When the neutral C_i defect in Hf2IrAl8 (P4/mmm, #123) (33-atom supercell) is calculated with r2SCAN meta-GGA, the maximum host-atom displacement is 0.120 Å.
We ran r2SCAN meta-GGA on the neutral O_i defect in Ti2TaW2N5 (P3m1, #156) (40-atom supercell) and found that its maximum host-atom displacement is 0.152 Å.
When the neutral Ti_i defect in TiWP2 (P-3m1, #164) (36-atom supercell) is calculated with r2SCAN meta-GGA, the maximum host-atom displacement is 0.388 Å.
We ran r2SCAN meta-GGA on the neutral H_i defect in InGaMgO4 (R3m, #160) (28-atom supercell) and found that its maximum host-atom displacement is 0.431 Å.
We ran r2SCAN meta-GGA on the neutral As_i defect in Ga4P3As (Pm, #6) (32-atom supercell) and found that its maximum host-atom displacement is 0.826 Å.
We ran r2SCAN meta-GGA on a neutral Cu interstitial in CsRhSe2 (R3m) (28-atom cell) and found that its maximum host-atom displacement is 0.123 Å.
When the neutral V_S defect (site 1 of 4) in Ca2GeS4 (P2_1, #4) (28-atom supercell) is calculated with HSE06 hybrid DFT, the maximum host-atom displacement is 0.546 Å.
We ran r2SCAN meta-GGA on the neutral C_i defect in TaPd6Te (P4/mmm, #123) (32-atom supercell) and found that its maximum host-atom displacement is 0.100 Å.
We ran r2SCAN+D3(BJ) on the neutral Te_i defect in Hf3S2Se3Te (Cm, #8) (27-atom supercell) and found that its maximum host-atom displacement is 1.452 Å.
We ran DFT (PBEsol) on the neutral Li_i defect in SiGe (P-1, #2) (32-atom supercell) and found that its maximum host-atom displacement is 0.097 Å.
We ran r2SCAN meta-GGA on the neutral B_i defect in LaCuPdSb2 (P4/nmm, #129) (40-atom supercell) and found that its maximum host-atom displacement is 0.339 Å.
We ran HSE06 hybrid DFT on a neutral Te interstitial in Pb6S2SeTe3 (C2) (36-atom cell) and found that its maximum host-atom displacement is 1.134 Å.
We ran r2SCAN meta-GGA on the neutral P_i defect in In4PAsSb2 (I-42m, #121) (32-atom supercell) and found that its maximum host-atom displacement is 0.941 Å.
When the neutral Zr_i defect in HfZrTaS6 (P312, #149) (27-atom supercell) is calculated with r2SCAN+D3(BJ), the maximum host-atom displacement is 0.091 Å.
When a neutral Te interstitial in MgCdZn4Te6 (Pmm2) (24-atom cell) is calculated with r2SCAN meta-GGA, the maximum host-atom displacement is 1.464 Å.
We ran r2SCAN meta-GGA on the neutral Ti_i defect in Ti3InN2 (P6_3/mmc, #194) (48-atom supercell) and found that its maximum host-atom displacement is 0.421 Å.